Calculated properties

Within DFT (PBE), Pb8S2Se3Te3 in Pmm2 (+2% uniaxial strain along [001], other dimensions held) (remark: doubtful) is found to have a conduction-band effective mass of 1.47 m₀. Within DFT (LDA), Ru₂Cu in I4/mcm, No. 140 (remark: doubtful: it includes the strain energy of another functional's geometry) is found to have a formation enthalpy of 0.48 eV/atom. MnAs₂O₄ in P4₂/mbc, No. 135 was studied in PBE+U, where its maximum local spin moment equals 4.600 Bohr magnetons. Li2TaNbO6 in R3 was studied in revPBE (remark: doubtful), where its conduction-band effective mass equals 3.15 m₀. MnCoNi₂ in Pmmm, No. 47 was studied in PET-OMat-S (machine-learned potential), where its volume per atom equals 11.4 A^3/atom. ScCu₂InO₄ in P3̄m1, No. 164 (+1% equibiaxial strain in (0001)) was studied in MACE-MPA-0 (machine-learned potential) (remark: without LO-TO splitting), where its highest-frequency Γ mode without LO–TO splitting equals 676 1/cm. Within DFT (PBEsol), In₂BAl₂As₅ in R3m, No. 160 is found to have a formation enthalpy of -0.07 eV/atom. LiAg₇O₄ in C2/m, No. 12 was studied in PBE0@PBE, where its calculated band gap equals 2.16 eV. ZrVS₄ in P6̄m2, No. 187 was studied in vdW-DF, where its calculated band gap equals 0.00 eV. Within DFT (PBE), Sc₂AlN₃ in P3̄m1, No. 164 is found to have a calculated smallest valence-to-conduction band gap at the same k-point of 1.882 eV. Within DFT (LDA), ThPt₂Si₂ in I4/mmm, No. 139 is found to have a volume per atom of 17.4 A^3/atom. Within DFT (PBE), Fe3Co2Ni in P2/m is found to have a total magnetic moment per atom of 2.06 Bohr magnetons per atom. Within DFT (PBEsol), SnSi₂O₆ in C2, No. 5 is found to have a volume per atom of 14.1 A^3/atom. Mn3Se2 in P4mm was studied in DFT (PBEsol), where its D_calc equals 7.112 g/cm³, its nearest-neighbor distance averaged over all atoms equals 2.399 Å, its cell parameter a equals 3.602 Å, its c-axis lattice parameter equals 5.807 Å and its d_avg (Mn site to first-shell neighbours) equals 2.514 Å. Cd₂PbP₂ in P4̄m2, No. 115 was studied in SCAN, where its DOS near EF (about ±0.2 eV) equals 0.380 states/eV per atom. Within AM05, Mo is found to have an elastic stiffness coefficient c44 of 110.1 GPa, a ν (Hill average) of 0.303, a polycrystalline longitudinal sound velocity of 6.623 km/s, a polycrystalline transverse sound velocity of 3.521 km/s and a Debye temperature from elastic wave velocities of 471.1 K. In experiments on it, the C44 is 110 GPa (bcc), the Poisson's ratio is 0.293 (fiber), the longitudinal speed of sound is 6.29 km/s (293 K), the transverse speed of sound is 3505 m/s (293 K) and the Debye temperature is 460 K (calorimetric, natural isotopic composition). gamma-TiCu was studied in vdW-DF2, where its total DOS at the Fermi energy equals 0.618 states/eV per atom and its avg. Fermi velocity vF equals 3.814 10⁵ m/s. Within PET-OMAD-S (machine-learned potential), Li₂AuIn in F4̄3m, No. 216 (at 5 GPa) (remark: without LO-TO splitting) is found to have a highest-frequency Γ mode without LO–TO splitting of 390 1/cm. Within DFT (PBEsol), AlPO₄ in I4̄, No. 82 is found to have a D_calc of 2.141 g/cm³, a nearest-neighbor distance averaged over all atoms of 1.568 Å, a cell parameter a of 5.050 Å, a c-axis lattice parameter of 7.417 Å and an average Al-site bond length (4 nearest neighbors) of 1.743 Å. When AlPO4 (berlinite, P3121) is measured, the density is 2.57 g/cm³. LiBiSbCl in R3m, No. 160 (at 1 GPa) was studied in DFT (PBE), where its conduction-band effective mass equals 0.28 m₀. AlScCl6 in R3 was studied in PBE+D3(BJ), where its volume per atom equals 23.9 A^3/atom. CuGaO₂ in P3m1, No. 156 (at 4 GPa) was studied in r²SCAN+D4 (remark: doubtful: the average over energy may be far from the value at the Fermi level itself, and can even change the other way), where its DOS near EF (about ±0.2 eV) equals 0.340 states/eV per atom. Within DFT (LDA), Mg4CuO5 in I4/mmm (+2% biaxial strain in the (001) plane) is found to have a volume per atom of 9.4 A^3/atom. GeCSi₁₀ in Cm, No. 8 was studied in DFT (PBE), where its cell parameter a equals 16.37 Å, its lattice constant b equals 3.780 Å, its c-axis lattice parameter equals 7.534 Å, its D_calc equals 2.676 g/cm³, its nearest-neighbor distance averaged over all atoms equals 2.219 Å and its conventional-cell β equals 103.3 deg.